Q: What does PBEsol+DMFT give for BaTi2As2O (P4/mmm, No. 123)?
A: The largest long-lived d-shell local moment in the paramagnetic state is 0.252 Bohr magnetons, the largest instantaneous d-shell magnetic moment is 1.512 Bohr magnetons and the quasiparticle mass enhancement factor m*/mb is 1.318.

Task: estimate the PBEsol+DMFT result for RuSn2 (I4/mcm, No. 140).
Answer: largest long-lived d-shell local moment in the paramagnetic state 0.120 Bohr magnetons, largest instantaneous d-shell magnetic moment 1.456 Bohr magnetons and quasiparticle mass enhancement factor m*/mb 1.135

Task: estimate the PBEsol+DMFT result for B19 TiAu martensite.
Answer: largest long-lived d-shell local moment in the paramagnetic state 0.584 Bohr magnetons, largest instantaneous d-shell magnetic moment 1.746 Bohr magnetons and quasiparticle mass enhancement factor m*/mb 1.624

Q: What does PBEsol+DMFT give for MnS (Cmc21)?
A: The largest long-lived d-shell local moment in the paramagnetic state is 4.713 Bohr magnetons and the largest instantaneous d-shell magnetic moment is 4.743 Bohr magnetons.

Q: What does PBEsol+DMFT give for Nb3WO8 (Pm-3m) (+1.6% uniaxial strain along [111])?
A: The largest long-lived d-shell local moment in the paramagnetic state is 1.432 Bohr magnetons, the largest instantaneous d-shell magnetic moment is 1.883 Bohr magnetons and the quasiparticle mass enhancement factor m*/mb is 3.354.

Task: estimate the PBEsol+DMFT result for ZrRhNiCu (Pmmm) (+4.5% uniaxial strain along [001]).
Answer: largest long-lived d-shell local moment in the paramagnetic state 0.000 Bohr magnetons, largest instantaneous d-shell magnetic moment 1.180 Bohr magnetons and quasiparticle mass enhancement factor m*/mb 1.067

Q: What does PBEsol+DMFT give for MoAsP (Pmn21)?
A: The largest long-lived d-shell local moment in the paramagnetic state is 0.000 Bohr magnetons and the largest instantaneous d-shell magnetic moment is 1.734 Bohr magnetons.

Q: What does PBEsol+DMFT give for trinickel carbide (R-3c, No. 167)?
A: The largest long-lived d-shell local moment in the paramagnetic state is 0.058 Bohr magnetons, the largest instantaneous d-shell magnetic moment is 1.050 Bohr magnetons and the quasiparticle mass enhancement factor m*/mb is 1.349.

Task: estimate the PBEsol+DMFT result for Mo6AlGe (Pm-3, No. 200).
Answer: largest long-lived d-shell local moment in the paramagnetic state 0.084 Bohr magnetons, largest instantaneous d-shell magnetic moment 1.751 Bohr magnetons and quasiparticle mass enhancement factor m*/mb 1.100

Q: What does PBEsol+DMFT give for YNbP2 (R-3m, No. 166) (lattice fixed to that of YHfP2)?
A: The largest long-lived d-shell local moment in the paramagnetic state is 0.166 Bohr magnetons, the largest instantaneous d-shell magnetic moment is 1.769 Bohr magnetons and the quasiparticle mass enhancement factor m*/mb is 1.140.

Task: estimate the PBEsol+DMFT result for O1-NiO2 (P-3m1) (+3.6% shear strain between [1-100] and [0001]).
Answer: largest long-lived d-shell local moment in the paramagnetic state 0.000 Bohr magnetons and largest instantaneous d-shell magnetic moment 1.191 Bohr magnetons

Task: estimate the PBEsol+DMFT result for MnFe7N2 (I4/mmm, No. 139) (remark: not the ground state).
Answer: largest long-lived d-shell local moment in the paramagnetic state 2.879 Bohr magnetons and largest instantaneous d-shell magnetic moment 3.246 Bohr magnetons